r2SCAN meta-GGA run on SnAu₇Cu₅ (Imm2) finished: Cu 3d partial density of states at the Fermi level per eV per Cu atom = 0.099, Au 5d partial density of states at the Fermi level per eV per Au atom = 0.082, Sn 5s partial density of states at the Fermi level per eV per Sn atom = 0.052, Sn 5p partial density of states at the Fermi level per eV per Sn atom = 0.50
r2SCAN meta-GGA run on GaNiS₂ (R3m) finished: Ni 3d partial density of states at the Fermi level per eV per Ni atom = 1.05, Ga 4s partial density of states at the Fermi level per eV per Ga atom = 0.020, Ga 4p partial density of states at the Fermi level per eV per Ga atom = 0.033, S 3p partial density of states at the Fermi level per eV per S atom = 0.21